Computed values

formula; symmetry; system; method; remark; result
3R-MoS2; -; Zr atom occupying a Mo lattice site (Zr_Mo); HSE06; -; "zero-phonon line (ZPL) for electron capture at q = -1 0.79 eV; reorganisation energy λ for electron capture by a centre of charge -1 0.02 eV; PL peak position for radiative electron capture by the -1 charge state 0.77 eV; 300 K emission peak width (FWHM) for capture of a CBM electron by the -1 charge state 0.08 eV"
β-Si3N4; P63/m; Be atom occupying a Si lattice site (Be_Si); DD-RSH-CAM; -; "zero-phonon line (ZPL) for electron capture at q = -1 4.56 eV; reorganisation energy λ for electron capture by a centre of charge -1 1.02 eV; mean phonon energy ħω for electron capture at q = -1 95 meV; lower bound on the HR factor for electron capture at charge -1 10.7; classical CC-diagram barrier to nonradiative electron trapping by a defect of charge -1 3.07 eV; PL peak position for radiative electron capture by the -1 charge state 3.54 eV"
cubic Dy2O3; -; interstitial Zn atom (Zn_i); r2SCAN with HSE06 band edges; a lower state may be missing; "zero-phonon line for hole capture in charge state 0 3.91 eV; lattice relaxation energy for hole capture by the 0 charge state 1.26 eV; mean phonon energy Eph for capture of a hole by the 0 charge state 50 meV; Huang–Rhys factor S (lower bound, hole capture, q = 0) 24.9; classical energy barrier for hole capture by multiphonon emission at charge 0 1.40 eV; 300 K emission peak width (FWHM) for capture of a VBM hole by the 0 charge state 0.68 eV"
zinc-blende BP; F-43m; Na on B's site; DD-RSH-CAM; not converged with the cell's size; "zero-phonon line (ZPL) for electron capture at q = +1 1.37 eV; reorganisation energy λ for electron capture by a centre of charge +1 0.10 eV; mean phonon energy ħω for electron capture at q = +1 68 meV; lower bound on the HR factor for electron capture at charge +1 1.5; classical CC-diagram barrier to nonradiative electron trapping by a defect of charge +1 3.98 eV; PL peak position for radiative electron capture by the +1 charge state 1.27 eV"
h-BN; P63/mmc; Cu on B's site; DD-RSH-CAM; this method missed its lab check on levels; "zero-phonon line (ZPL) for electron capture at q = 0 3.79 eV; reorganisation energy λ for electron capture by a centre of charge 0 0.45 eV; mean phonon energy ħω for electron capture at q = 0 146 meV; classical CC-diagram barrier to nonradiative electron trapping by a defect of charge 0 6.21 eV; PL peak position for radiative electron capture by the 0 charge state 3.34 eV; 300 K emission peak width (FWHM) for capture of a CBM electron by the 0 charge state 0.61 eV"
diamond-cubic Ge; Fd-3m; Ir substitutional (Ir_Ge); r2SCAN with HSE06 band edges; "an unsure finite-size correction; this method missed its lab check on levels"; zero-phonon line for hole capture in charge state -1 0.44 eV
cubic GaAs; -; Ti atom occupying a Ga lattice site (Ti_Ga); HSE06; this method missed its lab check on levels; "zero-phonon line (ZPL) for electron capture at q = +1 1.09 eV; reorganisation energy λ for electron capture by a centre of charge +1 0.13 eV; mean phonon energy ħω for electron capture at q = +1 28 meV; lower bound on the HR factor for electron capture at charge +1 4.7; classical CC-diagram barrier to nonradiative electron trapping by a defect of charge +1 1.69 eV; PL peak position for radiative electron capture by the +1 charge state 0.95 eV"
zircon-type HfSiO4; -; B atom occupying an O lattice site (B_O); HSE06; a charge may not be stable; "zero-phonon line for hole capture in charge state +2 3.75 eV; lattice relaxation energy for hole capture by the +2 charge state 2.02 eV; mean phonon energy Eph for capture of a hole by the +2 charge state 79 meV; Huang–Rhys factor S (lower bound, hole capture, q = +2) 25.4; classical energy barrier for hole capture by multiphonon emission at charge +2 0.37 eV; luminescence band maximum for radiative capture of a hole by the defect with charge +2 1.73 eV"
alpha-Al2O3; -; interstitial Cu atom (Cu_i); DD-RSH-CAM; "a lower state may be missing; the carriers may be the host's own; this method missed its lab check on levels"; "zero-phonon line (ZPL) for electron capture at q = +2 5.11 eV; reorganisation energy λ for electron capture by a centre of charge +2 1.58 eV; mean phonon energy ħω for electron capture at q = +2 90 meV; lower bound on the HR factor for electron capture at charge +2 17.5; classical CC-diagram barrier to nonradiative electron trapping by a defect of charge +2 1.99 eV; PL peak position for radiative electron capture by the +2 charge state 3.54 eV"
cubic BAs; F-43m; interstitial Cl atom (Cl_i); HSE06; "a lower state may be missing; not converged with the cell's size; this method missed its lab check on levels"; "zero-phonon line for hole capture in charge state -1 1.29 eV; lattice relaxation energy for hole capture by the -1 charge state 0.19 eV; mean phonon energy Eph for capture of a hole by the -1 charge state 47 meV; Huang–Rhys factor S (lower bound, hole capture, q = -1) 3.9; classical energy barrier for hole capture by multiphonon emission at charge -1 1.66 eV; luminescence band maximum for radiative capture of a hole by the defect with charge -1 1.11 eV"
ZrO2; Pca21; Cr on Zr's site; DD-RSH-CAM; this method missed its lab check on levels; "zero-phonon line for hole capture in charge state -2 4.67 eV; lattice relaxation energy for hole capture by the -2 charge state 1.54 eV; mean phonon energy Eph for capture of a hole by the -2 charge state 59 meV; Huang–Rhys factor S (lower bound, hole capture, q = -2) 26.3; classical energy barrier for hole capture by multiphonon emission at charge -2 1.58 eV; luminescence band maximum for radiative capture of a hole by the defect with charge -2 3.13 eV"
GeAsSe; Pnna; N atom occupying a Se lattice site (N_Se); HSE06; not checked against measurements; "zero-phonon line (ZPL) for electron capture at q = 0 1.49 eV; reorganisation energy λ for electron capture by a centre of charge 0 0.38 eV; mean phonon energy ħω for electron capture at q = 0 35 meV; lower bound on the HR factor for electron capture at charge 0 10.7; classical CC-diagram barrier to nonradiative electron trapping by a defect of charge 0 0.83 eV; PL peak position for radiative electron capture by the 0 charge state 1.12 eV"
rutile GeO2; -; In atom occupying a Ge lattice site (In_Ge); DD-RSH-CAM; this method missed its lab check on levels; "zero-phonon line (ZPL) for electron capture at q = 0 3.83 eV; reorganisation energy λ for electron capture by a centre of charge 0 1.50 eV; mean phonon energy ħω for electron capture at q = 0 60 meV; lower bound on the HR factor for electron capture at charge 0 24.9; classical CC-diagram barrier to nonradiative electron trapping by a defect of charge 0 0.90 eV; PL peak position for radiative electron capture by the 0 charge state 2.33 eV"
cassiterite (SnO2); -; Au atom occupying a Sn lattice site (Au_Sn); DD-RSH-CAM; a lower state may be missing; "zero-phonon line for hole capture in charge state 0 2.57 eV; lattice relaxation energy for hole capture by the 0 charge state 1.24 eV; mean phonon energy Eph for capture of a hole by the 0 charge state 61 meV; Huang–Rhys factor S (lower bound, hole capture, q = 0) 20.1; classical energy barrier for hole capture by multiphonon emission at charge 0 0.36 eV; luminescence band maximum for radiative capture of a hole by the defect with charge 0 1.34 eV"
4H-SiC; -; Ta atom occupying a Si lattice site (Ta_Si), on the 2a site with 4 C neighbours at a mean 1.88 Å; HSE06; a lower state may be missing; "zero-phonon line for hole capture in charge state 0 2.51 eV; lattice relaxation energy for hole capture by the 0 charge state 0.40 eV; mean phonon energy Eph for capture of a hole by the 0 charge state 83 meV; Huang–Rhys factor S (lower bound, hole capture, q = 0) 4.8; classical energy barrier for hole capture by multiphonon emission at charge 0 2.82 eV; luminescence band maximum for radiative capture of a hole by the defect with charge 0 2.11 eV"
zinc-blende AlAs; F-43m; Sb on Al's site; DD-RSH-CAM; -; "zero-phonon line (ZPL) for electron capture at q = +2 1.17 eV; reorganisation energy λ for electron capture by a centre of charge +2 0.26 eV; mean phonon energy ħω for electron capture at q = +2 31 meV; lower bound on the HR factor for electron capture at charge +2 8.4; classical CC-diagram barrier to nonradiative electron trapping by a defect of charge +2 0.78 eV; PL peak position for radiative electron capture by the +2 charge state 0.91 eV"
wurtzite CdSe; -; Fe atom occupying a Cd lattice site (Fe_Cd); HSE06; this method missed its lab check on levels; "zero-phonon line (ZPL) for electron capture at q = +1 1.22 eV; reorganisation energy λ for electron capture by a centre of charge +1 0.28 eV; mean phonon energy ħω for electron capture at q = +1 23 meV; lower bound on the HR factor for electron capture at charge +1 12.5; classical CC-diagram barrier to nonradiative electron trapping by a defect of charge +1 0.79 eV; PL peak position for radiative electron capture by the +1 charge state 0.94 eV"
zinc-blende AlP; F-43m; Ta on Al's site; HSE06; -; "zero-phonon line for hole capture in charge state 0 1.32 eV; lattice relaxation energy for hole capture by the 0 charge state 0.19 eV; mean phonon energy Eph for capture of a hole by the 0 charge state 42 meV; Huang–Rhys factor S (lower bound, hole capture, q = 0) 4.4; classical energy barrier for hole capture by multiphonon emission at charge 0 1.74 eV; luminescence band maximum for radiative capture of a hole by the defect with charge 0 1.14 eV"
cubic Y2O3; Ia-3; Ca atom occupying an Y lattice site (Ca_Y), on the 8a site with 6 O neighbours at a mean 2.28 Å; DD-RSH-CAM; "a lower state may be missing; this method missed its lab check on levels"; "zero-phonon line (ZPL) for electron capture at q = 0 5.18 eV; reorganisation energy λ for electron capture by a centre of charge 0 1.41 eV; mean phonon energy ħω for electron capture at q = 0 48 meV; lower bound on the HR factor for electron capture at charge 0 29.2; classical CC-diagram barrier to nonradiative electron trapping by a defect of charge 0 2.52 eV; PL peak position for radiative electron capture by the 0 charge state 3.77 eV"
2H-WS2; P63/mmc; interstitial N atom (N_i); r2SCAN+rVV10 with HSE06 band edges; a lower state may be missing; "zero-phonon line (ZPL) for electron capture at q = 0 0.92 eV; reorganisation energy λ for electron capture by a centre of charge 0 0.13 eV; mean phonon energy ħω for electron capture at q = 0 32 meV; lower bound on the HR factor for electron capture at charge 0 4.1; classical CC-diagram barrier to nonradiative electron trapping by a defect of charge 0 1.15 eV; 300 K emission peak width (FWHM) for capture of a CBM electron by the 0 charge state 0.21 eV"
zinc-blende GaSb; F-43m; interstitial C atom (C_i); r2SCAN+rVV10 with HSE06 band edges; "an unsure finite-size correction; a lower state may be missing; not converged with the cell's size"; zero-phonon line for hole capture in charge state -1 0.65 eV
rutile MgF2; P42/mnm; interstitial As; r2SCAN with HSE06 band edges; "a lower state may be missing; an unsure finite-size correction"; "zero-phonon line (ZPL) for electron capture at q = +2 4.93 eV; reorganisation energy λ for electron capture by a centre of charge +2 2.03 eV; mean phonon energy ħω for electron capture at q = +2 50 meV; lower bound on the HR factor for electron capture at charge +2 40.8; classical CC-diagram barrier to nonradiative electron trapping by a defect of charge +2 1.04 eV; 300 K emission peak width (FWHM) for capture of a CBM electron by the +2 charge state 0.87 eV"
CaF2; Fm-3m; Na atom occupying a Ca lattice site (Na_Ca); r2SCAN with HSE06 band edges + a polaron self-interaction correction; this method missed its lab check on levels; "zero-phonon line (ZPL) for electron capture at q = 0 6.82 eV; reorganisation energy λ for electron capture by a centre of charge 0 2.96 eV; mean phonon energy ħω for electron capture at q = 0 51 meV; lower bound on the HR factor for electron capture at charge 0 58.0; classical CC-diagram barrier to nonradiative electron trapping by a defect of charge 0 1.26 eV; 300 K emission peak width (FWHM) for capture of a CBM electron by the 0 charge state 1.05 eV"
zinc-blende ZnTe; -; W atom occupying a Zn lattice site (W_Zn); DD-RSH-CAM; -; "zero-phonon line (ZPL) for electron capture at q = +1 1.55 eV; reorganisation energy λ for electron capture by a centre of charge +1 0.22 eV; mean phonon energy ħω for electron capture at q = +1 19 meV; lower bound on the HR factor for electron capture at charge +1 11.9; classical CC-diagram barrier to nonradiative electron trapping by a defect of charge +1 1.99 eV; PL peak position for radiative electron capture by the +1 charge state 1.33 eV"